{"formula": "Cs3RhF6", "sg": "R-3", "case": "neutral Cs vacancy (site 1 of 2), 30-atom cell, from the pure elements", "xc": "r²SCAN", "E_form [eV]": 3.94}
{"formula": "orthorhombic FeO6Pb2Ta", "sg": "#38", "case": "neutral O monovacancy (next to 2 Ta), 30-atom simulation cell, with respect to the elemental phases", "xc": "r2SCAN+rVV10", "remark": "not the ground state; doubtful: it includes the strain energy of another functional's geometry", "E_form [eV]": 5.18}
{"formula": "tetragonal AlIn5Sb6", "sg": "#115", "case": "neutral Sb-on-In antisite (site 2 of 3), 24-atom simulation cell, with respect to the elemental phases", "xc": "r²SCAN", "E_form [eV]": 1.82}
{"formula": "tetragonal AsCaCu", "sg": "#109", "case": "neutral Cu-on-As antisite, 30-atom simulation cell, with respect to the elemental phases", "xc": "LDA", "remark": "doubtful: it includes the strain energy of another functional's geometry", "E_form [eV]": 2.63}
{"formula": "orthorhombic CdSTe2Zn2", "sg": "#21", "case": "neutral Cd-on-Zn antisite, 24-atom simulation cell, with respect to the elemental phases", "xc": "GGA-PBEsol", "E_form [eV]": 0.01}
{"formula": "triclinic ordered TaWSe2.5Te1.5", "sg": "#1", "case": "neutral W monovacancy (next to 3 Se and 3 Te), 24-atom simulation cell, with respect to the elemental phases", "xc": "optB88-vdW", "remark": "doubtful: it includes the strain energy of another functional's geometry", "E_form [eV]": 1.29}
{"formula": "tetragonal TeTi2", "sg": "#139", "case": "neutral Ti monovacancy, in the titanium-rich limit, using a cell of 27 atoms", "xc": "LDA", "remark": "doubtful: it includes the strain energy of another functional's geometry", "E_form [eV]": 1.30}
{"formula": "cubic C4Hf3V", "sg": "#221", "case": "neutral Hf monovacancy, 32-atom simulation cell, with respect to the elemental phases", "xc": "PET-OMAD-S (machine-learned potential)", "E_form [eV]": 8.34}
{"formula": "monoclinic GeO5Sc2", "sg": "#15", "case": "neutral O monovacancy (site 5 of 8), 48-atom simulation cell, with respect to the elemental phases", "xc": "HSE", "E_form [eV]": 4.42}
{"formula": "trigonal C2Mo3N2Ti", "sg": "#156", "case": "neutral interstitial H atom, 32-atom simulation cell, with respect to the elemental phases", "xc": "HSE", "remark": "doubtful: it includes the strain energy of another functional's geometry", "E_form [eV]": -0.22}
{"formula": "cubic AlOSr3", "sg": "#221", "case": "neutral interstitial H atom, 40-atom simulation cell, with respect to the elemental phases", "xc": "GGA-PBEsol", "E_form [eV]": -0.70}
{"formula": "orthorhombic BiRh4Sb3Sr2", "sg": "#21", "case": "neutral Rh monovacancy (site 2 of 3), 30-atom simulation cell, with respect to the elemental phases", "xc": "r2SCAN+SOC", "remark": "doubtful: it includes the strain energy of another functional's geometry", "E_form [eV]": 0.66}
{"formula": "Y6Au5Sn", "sg": "Cmmm", "case": "neutral Sn-on-Au antisite (site 2 of 3), 36-atom cell, from the pure elements", "xc": "MACE-MPA-0 (machine-learned potential)", "E_form [eV]": 0.54}
{"formula": "orthorhombic Pd5Si", "sg": "#63", "case": "neutral Pd monovacancy (next to 11 Pd and 1 Si), in the silicon-rich limit, using a cell of 36 atoms", "xc": "TM", "remark": "doubtful: it includes the strain energy of another functional's geometry", "E_form [eV]": 0.92}
{"formula": "hexagonal HfN3Zr2", "sg": "#187", "case": "neutral N interstitial, 48-atom simulation cell, with respect to the elemental phases", "xc": "PET-OMAD-S (machine-learned potential)", "E_form [eV]": 2.87}
{"formula": "cubic FeZr", "sg": "#221", "case": "neutral interstitial H atom, in the zirconium-rich limit, using a cell of 32 atoms", "xc": "MACE-MPA-0 (machine-learned potential)", "E_form [eV]": -0.33}
{"formula": "tetragonal RuTi2Zn", "sg": "#123", "case": "neutral Zn monovacancy, 32-atom simulation cell, with respect to the elemental phases", "xc": "PET-MAD-S 1.6 (machine-learned potential)", "E_form [eV]": 1.45}
{"formula": "cubic Ge2RuW", "sg": "#225", "case": "neutral W-on-Ge antisite, 32-atom simulation cell, with respect to the elemental phases", "xc": "r²SCAN", "E_form [eV]": -0.40}
{"formula": "monoclinic ordered Sn0.5Ge0.5", "sg": "#4", "case": "neutral Sn monovacancy (site 3 of 3), in the tin-rich limit, using a cell of 24 atoms", "xc": "MS-B86bl", "remark": "doubtful: it includes the strain energy of another functional's geometry", "E_form [eV]": 1.49}
{"formula": "monoclinic ordered Mg0.125Zn0.875S0.125Se0.875", "sg": "#8", "case": "neutral Mg-on-Zn antisite (site 5 of 5), 32-atom simulation cell, with respect to the elemental phases", "xc": "GGA-PBEsol", "E_form [eV]": -1.06}
{"formula": "monoclinic AsIn6P4Sb", "sg": "#5", "case": "neutral interstitial O atom, 36-atom simulation cell, with respect to the elemental phases", "xc": "HSE", "remark": "doubtful: it includes the strain energy of another functional's geometry", "E_form [eV]": -1.30}
{"formula": "tetragonal ordered PtNiGe0.5Si0.5", "sg": "#99", "case": "neutral Ge-on-Ni antisite, 24-atom simulation cell, with respect to the elemental phases", "xc": "HSE", "remark": "doubtful: it includes the strain energy of another functional's geometry", "E_form [eV]": 3.88}
{"formula": "monoclinic ordered Ta0.375Nb0.625As0.375P0.625", "sg": "#8", "case": "neutral Nb monovacancy (next to 4 As and 2 P), 32-atom simulation cell, with respect to the elemental phases", "xc": "r²SCAN", "E_form [eV]": 3.94}
{"formula": "CaAuCuGe2", "sg": "I-4m2", "case": "neutral Cu vacancy, 25-atom cell, from the pure elements", "xc": "MACE-MPA-0 (machine-learned potential)", "E_form [eV]": 0.41}
{"formula": "trigonal AgAuIn3PtY3", "sg": "#143", "case": "neutral Ag-on-In antisite, 27-atom simulation cell, with respect to the elemental phases", "xc": "optPBE-vdW", "remark": "doubtful: it includes the strain energy of another functional's geometry", "E_form [eV]": 0.37}
{"formula": "rhombohedral Fe9Mo2Sc", "sg": "#166", "case": "neutral Fe monovacancy (7-fold site), 36-atom simulation cell, with respect to the elemental phases", "xc": "vdW-DF2", "remark": "doubtful: it includes the strain energy of another functional's geometry", "E_form [eV]": 0.32}
{"formula": "Se8V3W", "case": "neutral vanadium monovacancy (site 3 of 3) in a sheet, 36-atom simulation cell, with respect to the elemental phases", "xc": "MACE-MPA-0 (machine-learned potential)", "E_form [eV]": 3.50}
{"formula": "rhombohedral AgIn4SbSe8", "sg": "#160", "case": "neutral Sb-on-In antisite (4-fold site), 28-atom simulation cell, with respect to the elemental phases", "xc": "vdW-DF2", "remark": "doubtful: it includes the strain energy of another functional's geometry", "E_form [eV]": 1.54}
{"formula": "monoclinic CaNbO7Si2", "sg": "#5", "case": "neutral O monovacancy (site 2 of 4), 33-atom simulation cell, with respect to the elemental phases", "xc": "HSE", "remark": "doubtful: it includes the strain energy of another functional's geometry", "E_form [eV]": 5.08}
{"formula": "monoclinic Al2B5N7", "sg": "#8", "case": "neutral Al monovacancy, 70-atom simulation cell, with respect to the elemental phases", "xc": "LDA", "remark": "doubtful: it includes the strain energy of another functional's geometry", "E_form [eV]": 8.11}
{"formula": "ZrPtIn5", "sg": "P4/mmm", "case": "neutral C interstitial, 28-atom cell, from the pure elements", "xc": "TM", "remark": "doubtful: it includes the strain energy of another functional's geometry", "E_form [eV]": 2.82}
{"formula": "monoclinic ordered CdS0.5Se0.5", "sg": "#8", "case": "neutral interstitial Li atom, 32-atom simulation cell, with respect to the elemental phases", "xc": "HSE", "remark": "doubtful: it includes the strain energy of another functional's geometry", "E_form [eV]": 0.09}